{"formula": "tetragonal ScNb₄Mn₅", "sg": "P4/mmm", "xc": "r2SCAN", "DOS at E_F [per eV per atom]": 0.66}
{"formula": "trigonal ZnTe", "sg": "P-3m1", "xc": "r2SCAN+rVV10 shifted to the HSE06 gap", "index of refraction at 589 nm for light polarized perpendicular to the c-axis": 3.09, "n (E ∥ c, λ = 589 nm)": 2.91, "observed": "ZnTe (cubic, F-43m): refractive index = 2.7 (at 10600 nm); ZnTe (zincblende, F-43m): refractive index = 2.7 (300 K)"}
{"formula": "tetragonal EuMgPb₂", "sg": "P4/mmm", "xc": "r2SCAN", "DOS at E_F [per eV per atom]": 0.49}
{"formula": "orthorhombic La₄In₃Sn", "sg": "Pmm2", "xc": "r2SCAN", "average Bader volume of La [Å^3]": 27.9, "average Bader volume of In [Å^3]": 37.6, "average Bader volume of Sn [Å^3]": 39.6}
{"formula": "monoclinic MoNiPd₄", "sg": "P2/m", "xc": "r2SCAN", "minimum Mo–Pd interatomic distance [Å]": 2.60, "minimum Ni–Pd interatomic distance [Å]": 2.63}
{"formula": "tetragonal Cr₂TiO₄", "sg": "I4₁/amd", "xc": "r2SCAN+SOC", "magneto-crystalline anisotropy energy density K_MCA [MJ/m³]": 1.29, "MAE [meV per magnetic atom]": 0.35}
{"formula": "monoclinic CaAg(SeO₃)₂", "sg": "C2/c", "xc": "HSE06", "max abs(m) in Ag atomic spheres [μ_B]": 0.49, "max abs(m) in O atomic spheres [μ_B]": 0.11}
{"formula": "Ba3Si5", "sg": "Cmcm", "xc": "r2SCAN", "V/N [Å3/atom]": 28.1}
{"formula": "triclinic C₁₃H₁₇BO₃", "sg": "P-1", "xc": "r2SCAN+SOC", "hole-band spin splitting [meV]": 0.00, "spin-splitting coefficient α_VB [eV Å]": 0.00, "conduction-band spin splitting [meV]": 0.00, "spin-splitting strength α in the conduction band [eV Å]": 0.00}
{"formula": "TaNi4Ag", "sg": "F-43m", "xc": "r2SCAN", "Drude plasma frequency [eV]": 2.93, "Fermi velocity v_F (rms) [×10⁵ m/s]": 2.57, "bulk resistivity × electron mean free path [×10⁻¹⁶ Ω m²]": 15.7}
{"formula": "orthorhombic Pb₂InGeS₅", "sg": "Cmc2₁", "xc": "r2SCAN", "mean net atomic charge of Pb from Bader analysis [e]": 1.11, "mean net atomic charge of In from Bader analysis [e]": 1.36, "mean net atomic charge of Ge from Bader analysis [e]": 1.14, "mean net atomic charge of S from Bader analysis [e]": -0.95}
{"formula": "monoclinic K₂Co(SO₄)₂·6H₂O", "sg": "P2₁/c", "xc": "HSE06", "theoretical minimum direct band gap [eV]": 5.13}